Within evGW@r²SCAN, InB3N2P2 (space group Pmm2, orthorhombic) (+3% biaxial (010) strain at constant perpendicular cell length) is found to have a theoretical smallest direct gap of 0.799 eV and a median energy of the optical transitions of 2.716 eV.